Compound, Symmetry, Case, Functional, Remark, Result
pre-reactive complex in the gas-phase reaction of CH3CH2OH with Si(NH2)(OSiH3)3 to give NH3 and Si(OSiH3)3(OCH2CH3), -, singlet; second reactant: a molecular model of an amino group on oxide; surface modeled: silicon oxynitride, ωB97X-D3(BJ), -, entropy at 298 K and 1 bar relative to the separated reactants -186.6 J/(mol K); total Hirshfeld charge on the first reactant's atoms 0.06 e
NiSi2, -, "B-steps, running along a close-packed direction with triangular microfacets, on the (111) surface, fluorite structure, unreconstructed, terrace ending in a whole Si-Ni-Si layer, one layer high, from the vicinal (331) surface with terraces 7.7 Å wide, second lowest-energy edge termination in PBEsol at midway chemical potentials, whose least coordinated atom is Ni with 4 neighbours, with 1 fewer Si atom per period than the crystal and its terraces would have, for the Si atom with 8 neighbours within 2.80 Å", PBEsol, -, outward displacement from the bulk site (normal to the vicinal surface) 0.13 Å; mean change in its bond lengths from the bulk 1.5 %
(NH)_Se in free-standing monolayer InSe, -, -, dielectric-dependent range-separated hybrid r²SCAN, the defect holds the carrier little better than the perfect sheet does; such values missed their lab check, transition level above valence band (+1/0) 0.21 eV; transition level below conduction band (+1/0) 2.97 eV; transition level relative to the vacuum level (+1/0) -6.73 eV
the reaction Ir(MeCp)(cod)(g) + 9/2 CH3OH(g) → Ir(s) + 7 C2H4(g) + 9/2 HCHO(g), -, "cod: 1,5-cyclooctadiene", r²SCAN+rVV10//rev-vdW-DF2, "this method missed its lab check, putting depositions too far uphill", electronic reaction energy 7.71 eV; reaction free energy with each gas at 1 bar (200 °C) 1.97 eV; reaction free energy with each gas at 1 bar (300 °C) 0.95 eV; reaction free energy with each gas at 1 bar (400 °C) -0.06 eV
an isolated pair of neutral Li and Be atoms, -, "lowest electronic state found, classical scattering by the repulsive part of the potential, by centre-of-mass energy", scalar-relativistic r²SCAN, not checked against measurements, momentum-transfer cross section (at 100 eV) 0.685 Å²; momentum-transfer cross section (at 300 eV) 0.268 Å²; momentum-transfer cross section (at 1000 eV) 0.0689 Å²
"initially bare W(110), then modified (added Cl: 10.6 per nm²)", -, "recoil ejection of Cl from the surface, kick along the outward normal to the Cl atom, which has 1 Cl-W bond to the surface and is outermost, 0.85 nm² cell at 0 K", PBEsol on r²SCAN geometries, the same calculation in r2SCAN missed its lab check on differences between elements' cohesive energies, frozen-atom removal energy (to take neutral Cl far away with every atom frozen) 3.91 eV
zinc-blende Si0.5Ge0.5, -, "Ga–vacancy complex (Ga_Si–V_Si), ordered alloy, total magnetic moment 1 μB for q = 0 and 0 μB for q = -1", HISS, the same atoms are lower as another defect; the spin is unsure; may be a broken-symmetry spin state; such values missed their lab check, "relaxation energy (charge 0, from the geometry of charge -1) 0.17 eV; relaxation energy (charge -1, from the geometry of charge 0) 0.26 eV"
oxygen interstitial defect in amorphous In-Ga-Zn oxide of metal composition In:Ga:Zn = 1:3:2, -, "at a site where it rests at charge 0 as a peroxide ion, with O bonded to Ga at 1.88 Å, Zn at 2.08 Å, and O bonded to Ga at 1.84 Å", HSE06 (relaxed in HSE06), "a learned potential made the glass; not checked against measurements, and a related check on crystals missed; the RPA puts such levels lower in energy; one site in one model", transition level below conduction band (0/-2) 1.33 eV
amorphous oxide with a metal composition of In:Ga:Zn = 2:1:3, -, "In atom (bonded to 6 O; 3.52 Å from the defect) at an O vacancy (charge 0; the missing O was bonded to 2 In and 1 Zn; nearest metals Zn at 1.7 Å, In at 1.9 Å, In at 2.1 Å, In at 3.3 Å and Zn at 3.5 Å)", r2SCAN, not checked against measurements; a learned potential made the glass; it may ionize in a larger cell; with the core hole its sign may differ, initial-state In 1s binding-energy shift (relative to its element's mean in the defect-free film) 0.23 eV; initial-state In 1s binding-energy shift (relative to the same atom without the defect) 0.13 eV
the reaction TiCl4* + SiH3* → TiCl3* + SiH3Cl* on Si-terminated C54-TiSi2(111), -, -, RPBE//rev-vdW-DF2, this method puts whole depositions too far uphill; a pose with a barely broken bond is lower, reaction energy (each species adsorbed separately) -0.29 eV
unsupported (101) nanosheet comprising 8 cationic layers of orthorhombic Pca21-Hf0.5Zr0.5O2, -, "polar c axis, alternating Hf/Zr planes, 2 × (O → 2 F) per 37 Å² surface cell on each side", r²SCAN+rVV10, not checked against measurements; it may have no barrier to the lower form; only metastable, effective coordination number in cation layer 1 (counted from the polarization's positive face) 5.9; effective coordination number in cation layer 2 (counted from the polarization's positive face) 7.1; effective coordination number in cation layer 3 (counted from the polarization's positive face) 6.7; effective coordination number in cation layer 4 (counted from the polarization's positive face) 6.4; effective coordination number in cation layer 5 (counted from the polarization's positive face) 6.4; effective coordination number in cation layer 6 (counted from the polarization's positive face) 6.2
gaseous WSF, -, name: fluorosulfidotungsten, B2GP-PLYP-D3(BJ)//ωB97X-D3(BJ), not checked against measurements; a ground state's spin is unsure, adiabatic electron affinity 2.01 eV; anion vertical detachment energy 2.12 eV
initially bare bixbyite-type In2O3(111) after O → 2 F exchange at 6.8 O sites per nm², -, 1.78 nm^2 surface supercell, rev-vdW-DF2//r²SCAN+rVV10, "a rebuilt layer, which a real surface needn't reach", shift of the vacuum level from the unmodified surface (against the potential deep in the slab) 0.83 eV
amorphous In-Ga-O with In:Ga = 3:1, -, "O atom (bonded to 2 In and 1 Ga at 1.81 to 2.13 Å), defect-free, melt-quenched sample 1", LAK on r²SCAN geometries, such values missed their lab check; a learned potential made the glass, quadrupole coupling C_Q of ¹⁷O 4.68 MHz
an adlayer of NH2 on Al-terminated γ-TiAl(110), -, 1.37 nm² cell, RPBE//rev-vdW-DF2, not checked against measurements; the surface itself rearranges, "mean formation energy per adsorbate (5.8 per nm², against NH3(g) and H2(g)) -0.41 eV; mean formation energy per adsorbate (8.8 per nm², against NH3(g) and H2(g)) -0.29 eV"
Sc2RuIn, P4/mmm, -, RPBE, not checked against measurements, electron-phonon coupling constant λ 0.206; transport electron-phonon coupling constant λ_tr (along a) 0.226; transport electron-phonon coupling constant λ_tr (along c) 0.214; logarithmic average phonon energy ω_log 15.2 meV
a-Ta2O5 slab with 4.7 surface OH per nm², -, "reaction O-H* + MoO2Cl2 → O-MoOCl2(OH)* at a full inhibitor layer of bis(dimethylamino)dimethylsilane (bound by SiMe2(NMe2)2 + H* → SiC4H12N* + C2H7N; 3.1 per nm²), less one molecule per cell,, simulation cell cross-section 1.27 nm²", optB88-vdW//r²SCAN+rVV10, not checked against measurements; one patch of a glass that a learned potential made; other bonds change too; the slab has a lower form, "transition-state energy (relative to the separated reactants) 0.00 eV; activation barrier (from the adsorbed state) 0.58 eV; shift of the transition-state energy by the inhibitor (inhibited less uninhibited surface, each at its best site) 1.54 eV; reaction energy (from the separated reactants to the adsorbed products) -0.85 eV"
fluorinated α-Al2O3(0001) with 15.3×10¹⁴ F/cm², -, "ligand transfer F* + BCl3 → Cl* + BFCl2, which hands Cl to a top Al atom (originally bonded to 3 O and 3 F; already with 1 Cl in place of as many F), 1.37 nm^2 surface supercell", ωB97M-V//r²SCAN+rVV10, r2SCAN+rVV10 missed its lab check on barriers; a surface atom is also pulled from its site; the product has a lower form, "overall barrier (largest rise from any state to a later one, desorption included) 2.36 eV"
Ru at the coincidence interface of Rh(111) with O-terminated α-quartz SiO2(0001), -, "substituting on the most compressed Rh site, one solute atom per 0.81 nm², matched at 13:4 surface cells, rotated by 13.9°, SiO2 strained by -1.5% and -1.5%", r2SCAN, "not checked against measurements; an idealized interface, with no sites tried inside the SiO2", segregation energy from a substitutional site in bulk Rh (negative if bound) -0.17 eV
clean Rh(111), -, "Cl atom (bonded to Si, and to Rh of the surface) of intact adsorbed SiMe3Cl, areal coverage of 1.01 per square nanometer", RPBE ΔSCF on r²SCAN+rVV10 geometries, "its lab check passed, but had no case like this; at best metastable, as a reacted form is lower", "core-level Cl 2p3/2 binding energy (from the Fermi level, calibrated to one measured line) 199.58 eV"
amorphous SiO2 surface bearing 4.1 OH per square nanometre, -, "etch step (*O)2SiF(OH) + HCl(g) → (*O)SiClF(OH) + *OH (HCl breaking the Si-O back bond), starting geometry around one Si atom: Si-F bond of 1.59 Å, Si-O bonds of 1.59, 1.61 and 1.63 Å, in a cell of 1.45 nm²", rev-vdW-DF2//r²SCAN+rVV10, "not checked against measurements; one patch of a glass that a learned potential made; one site of one small amorphous model; the reference surface relaxed to a lower form; the surface is metastable, as it has a lower form", "adsorption energy before reaction (negative if bound) -0.47 eV; reaction energy (from the separated reactants to the product) 0.39 eV; reaction energy (from the separated reactants to the product, at the best site found) -0.16 eV"
amorphous oxide with a metal composition of In:Ga:Zn = 2:1:1, -, "Zn atom (bonded to 4 O; 3.96 Å from the defect) at interstitial H (charge +1; as a hydroxyl; nearest metals In at 2.6 Å, Ga at 2.6 Å, In at 2.6 Å, Ga at 2.6 Å and In at 2.9 Å)", LAK on r²SCAN geometries, such values missed their lab check; a learned potential made the glass; includes a lasting rearrangement of the glass, quadrupole coupling C_Q of ⁶⁷Zn 29.4 MHz
InGaZnO4, P2/m, "Sn–vacancy complex (Sn_Ga–V_Zn), Ga and Zn ordered in rows, charge 0, spin 1/2, about C1 symmetry, nucleus: Zn with 4 O at 1.96 to 2.01 Å, 4.4 Å from the atom with the most spin", DD-PBE0 on HSE06 geometries, this charge is never the stable one; the isotropic part lacks core polarization, isotropic ⁶⁷Zn hyperfine coupling a -2.38 MHz; axial ⁶⁷Zn hyperfine coupling b (A∥ = a + 2b) 0.36 MHz
GaSb, F-43m, "intrinsic stacking fault on (111), with 2×10²⁰ free holes per cm³", PBEsol on r²SCAN geometries, not checked against measurements, fault energy 44.7 mJ/m²
bromine-covered silicon (001) 2×1 surface, -, "reaction H2(g) + Br* → H* + HBr(g) (exchange with a surface group; the two bonds swap partners) at a surface Si atom, periodic surface cell, 2.36 nm²", ωB97M-V//r²SCAN+rVV10 with a CCSD(T) cluster correction, not checked against measurements, "adsorption energy before reaction (negative if bound) -0.04 eV; reaction energy (from the separated reactants to the separated products) 0.75 eV; reaction energy (from the separated reactants to the adsorbed products, before desorption) 0.60 eV; desorption energy of the gaseous product 0.16 eV"
Hf0.5Zr0.5O2 (polar orthorhombic Pca2₁) doped with Sb on 6.25% of the cation sublattice and charge-balanced by vacancies on 1.56% of O sites, -, "stress-free, single Hf15Zr15Sb2O63 special quasirandom structure, collective polarization reversal through the Pbcm intermediate with oxygen crossing the cation planes", r²SCAN+rVV10, not checked against measurements, "switching barrier 147.1 meV per formula unit; energy of the reversed state relative to the start, with the dopants left in place 1.2 meV per formula unit; spontaneous polarization (half the charge switched along c) 69.2 μC/cm²"
wurtzite AlN with 16.7% Ca and 16.7% Zr on the cation sublattice, -, "(0001) film, 0% epitaxial strain, one Al32Ca8Zr8N48 SQS supercell", r²SCAN+rVV10, -, effective coordination number of N 3.5; mean bond length of N 1.948 Å
the reaction HCN* → CH* + N* on Ru(0001) precovered with 9.8 CH per nm², -, 1.02 nm² cell, RPBE//rev-vdW-DF2, -, "activation barrier from the adsorbed reactant 0.87 eV; reverse activation barrier from the separately adsorbed products 1.45 eV; energy of the transition state less that on the clean surface, both relative to the gas 0.91 eV"
monoclinic Ga2O3, -, "N–N complex (N_O–N_O), charge 0, on the O site with 3 Ga at 1.84 to 1.94 Å, atom: O with 4 Ga at 1.87 to 2.10 Å, 2.7 Å from the defect", r2SCAN, -, Bader charge of O (ground state) -1.31 e; change in the Bader charge of O (from the perfect crystal) 0.00 e
"aqueous conversion of [Fe(C2H3N3)(H2O)5]²⁺ (octahedral, quintet, ligand bound by 1 ring N, protonated at ring N) to [Fe(C2H3N3)(H2O)4]²⁺ (trigonal bipyramidal, quintet, ligand bound by 1 ring N, protonated at ring N)", -, "balanced by liquid water; ligand, in any protonation state: 1,2,4-triazole", r²SCAN-D4/SMD//B3LYP-D4 with no outer waters, not checked against measurements, standard Gibbs energy change at 25 °C 22.9 kJ/mol
gaseous Zr(OH)2, -, name: dihydroxozirconium, B2GP-PLYP-D3(BJ)//ωB97X-D3(BJ), not checked against measurements; a ground state's spin is unsure; spin-contaminated, vertical electron affinity 0.48 eV
amorphous oxide with a metal composition of In:Ga:Zn = 5:1:6, -, "Zn atom (with a share of the trapped electrons; neighbours O at 1.92, 2.03 and 2.11 Å; nearest metal In at 2.56 Å; 1.76 Å from the defect) at an O vacancy holding one H (charge -1; as H on metal; the missing O was bonded to 2 In and 2 Zn; nearest metals Zn at 1.8 Å, In at 2.0 Å, Zn at 2.3 Å, In at 2.7 Å and In at 3.7 Å)", r²SCAN ΔSCF, "not checked against measurements; a learned potential made the glass; it may ionize in a larger cell; metals trap two of the electrons, and in HSE06 such forms are almost never as stable as charge +1; without the cell's charged background, about 0.2 eV higher per unit of positive charge", core-level Zn 2p binding-energy shift (relative to its element's mean in the defect-free film) -0.18 eV